Computed values

Task: estimate the r2SCAN meta-GGA result for K₃NbS₄ [I4̄3m] (remark: without LO-TO splitting).
Answer: top optical phonon 414 cm-1

Task: estimate the r2SCAN meta-GGA result for LaGa6Si [P4/mmm].
Answer: density 6.160 g/cm³, mean distance to the nearest neighbour 2.632 Å, lattice constant a 4.674 Å, lattice constant c 7.222 Å and mean distance from the Si site to its 8 nearest neighbours 2.661 Å

Q: What does r2SCAN meta-GGA give for Mg2Zn3O5 [Cm] (on the lattice of Cd2Zn3O5) (remark: without LO-TO splitting)?
A: The top optical phonon is 515 cm-1.

Q: What does DFT (PBEsol) give for Ti6InSn [P-6m2]?
A: The bulk modulus is 122 GPa.